DFT results

diffusion of the pair of substitutional Cu and a vacancy on Co sites in bulk fluorite CoSi2 | RPBE (remark: not checked against measurements) | E_mig 2.48 eV
Si0.5Ge0.5(100)-(2×1) with its dimer atoms each bearing one F, etch step (*Ge)(*GeF)(*Si)SiF + F(g) → (*Ge)(*GeF)SiF2 + *Si• (F• breaking the Si-Si back bond), four-coordinate silicon site, initial bond distances 1.59 Å to fluorine, 2.36 Å to silicon, 2.39 and 2.47 Å to germanium, 1.22 nm² cell | HSE06-D3(BJ)//r²SCAN+rVV10 (remark: not checked against measurements; its electronic state is in doubt; one random arrangement of the alloy) | E_rxn at the lowest-energy site found, separated reactants → product -3.53 eV
a-InGaZnO (In:Ga:Zn = 2:3:1), O atom (bonded to 1 In and 2 Ga; 3.50 Å from the defect) at an O vacancy with one H 2.9 Å away (charge -1; as H on metal; the missing O was bonded to 2 In and 2 Ga; the metals nearest to the vacant site are Zn at 0.9 Å, In at 2.2 Å, In at 2.4 Å, Ga at 2.6 Å and Zn at 3.4 Å) | DFT (r2SCAN) (remark: such values missed their lab check; a learned potential made the glass; metals trap two of the electrons, and in HSE06 such forms are almost never as stable as charge +1) | NQCC C_Q for ¹⁷O 5.99 MHz | EFG tensor asymmetry 0.09
monoclinic gallium sesquioxide, Fe_Ga–Mg_Ga center, charge -1, spin 5/2, on the Ga site with 6 O at a mean 2.00 Å and the Ga site with 6 O at a mean 2.00 Å, about C1 symmetry, nucleus: O with 2 Ga at 1.83 to 1.84 Å and 1 Fe at 1.98 Å, 1.98 Å from the atom with the most spin | hybrid DFT (HSE06) | p-orbital spin population in the atom's PAW sphere 0.075 electrons
Ge (germanium), B_Ge–N_Ge center, total magnetization (μB): 2 for q = -2, 1 for q = -3 | DD-r²SCAN (remark: one charge is never the lowest (negative U); the spin is unsure; it has rearranged away from the named sites; the pair isn't bound at some charges) | trap level Et − Ev (-2/-3) 0.61 eV | trap depth Ec − Et (-2/-3) 0.10 eV
a-Ga-Zn-O (cation ratio Ga:Zn = 1:1), O atom (bonded to 1 Ga and 2 Zn; 3.58 Å from the defect) at an O vacancy (charge +2; the missing O was bonded to 2 Ga and 2 Zn; nearest metals Ga at 1.9 Å, Zn at 2.2 Å, Zn at 2.3 Å, Ga at 3.3 Å and Zn at 3.6 Å) | LAK on r²SCAN geometries (remark: such values missed their lab check; a learned potential made the glass; includes a lasting rearrangement of the glass) | NQCC C_Q for ¹⁷O 4.29 MHz
quartz (silicon(IV) oxide) in P3_221, C_Si–V_O center, μ_tot(q = +1) = 1 μB, μ_tot(q = 0) = 0 μB, q = +1 in a metastable atomic configuration | r²SCAN + one-dimensional multiphonon theory with HSE06 coupling (remark: one charge is never the lowest (negative U); one vibration describes it poorly; from an extrapolated curve; such values missed their lab check badly, and real capture can be far faster) | hole-capture cross section of the 0 charge state at 300 K, direct multiphonon process 2.4e-15 cm²
h-boron nitride in P6_3/mmc, B_N–N_B center, at the measured lattice, charge +1, spin 1/2, about Cs symmetry, nucleus: N with 1 N at 1.34 Å and 2 B at 1.45 to 1.54 Å, with the most spin | hybrid DFT (HSE06) | nitrogen-14 hyperfine interaction tensor eigenvalue closest to zero -5.31 MHz | nitrogen-14 hyperfine interaction tensor eigenvalue with the middle absolute value -5.42 MHz | largest-magnitude principal value of the ¹⁴N hyperfine tensor 54.8 MHz | core-polarization correction to the ¹⁴N Fermi-contact hyperfine coupling -19.7 MHz
a-ZrO2/a-Al2O3 stack, O atom (bonded to 3 Zr at 2.07 to 2.23 Å; 3.2 Å from the defect's centre; 5.9 Å into the amorphous ZrO2 from the other interface) at an O vacancy (charge 0; 5.7 Å into the amorphous ZrO2 from the interface) in a stack | PBEsol ΔSCF on HSE06 geometries (remark: atoms' shifts narrowly missed their lab check; one small model of the interface; includes a wider rearrangement of the stack) | O 1s XPS peak shift toward higher binding energy from the average position inside the amorphous ZrO2 before the defect is introduced -0.09 eV | O 1s core-level shift in the initial-state approximation, relative to the average for atoms inside the amorphous ZrO2 in the absence of the defect -0.02 eV | final-state contribution to the O 1s core-level shift relative to the mean line inside defect-free amorphous ZrO2 -0.07 eV
InP(110) surface without adsorbates, reaction TiCl4 → TiCl3* + Cl* (dissociative adsorption), 1.47 nm² simulation cell | RPBE//r²SCAN+rVV10 (remark: r2SCAN+rVV10 missed its lab check on barriers) | activation barrier from the adsorbed state 0.04 eV | ETS − E(separated reactants) 0.21 eV | reverse activation barrier Ea(rev) 0.15 eV | overall barrier height, largest energy difference between any state and a later, higher one 0.21 eV
MgO in Fm-3m, Nb on Mg's site, charge +2, spin 1/2, about D4h symmetry, nucleus: Mg with 6 O at 2.05 to 2.15 Å, 3.04 Å from the atom with the most spin, mean of 4 alike | hybrid DFT (HSE06) (remark: the isotropic part lacks core polarization) | ²⁵Mg A-tensor eigenvalue closest to zero -0.75 MHz | ²⁵Mg HFC principal component Aii (middle in magnitude) -0.77 MHz | largest-magnitude principal value of the ²⁵Mg hyperfine tensor -1.21 MHz
initially clean Mo(211) after adsorption of 2.1 N atoms per nm², in-plane supercell area: 0.97 nm2 | r²SCAN+rVV10 (remark: its electronic state is in doubt; r2SCAN+rVV10's magnetism here may be an artefact) | mean Bader charge per added nitrogen atom bonded to 4 Mo -1.36 e | mean N-Mo bond length for added N bonded to 4 Mo 2.074 angstrom